First-principles data

According to r²SCAN molecular dynamics, one impact of a neutral 25 eV Cl atom on Si(100)-(2×1) with Cl-saturated dimers (1 Cl on each dimer Si) (perpendicular incidence, path 1.91 Å from one Si lying 1.2 Å below the top and 0.14 Å from a second Si lying 2.5 Å below the top, slab temperature 0 K, depths referenced to the highest host atom, positive downward) (remark: one trajectory, not a mean) has an instantaneous separation r between the projectile and its nearest neighbour at 0.8 fs of 3.68 Å, an instantaneous separation r between the projectile and its nearest neighbour at 6.1 fs of 3.26 Å, an instantaneous separation r between the projectile and its nearest neighbour at 11.5 fs of 2.92 Å, an instantaneous separation r between the projectile and its nearest neighbour at 16.9 fs of 2.69 Å, an instantaneous separation r between the projectile and its nearest neighbour at 22.4 fs of 2.60 Å and an instantaneous separation r between the projectile and its nearest neighbour at 27.9 fs of 2.67 Å.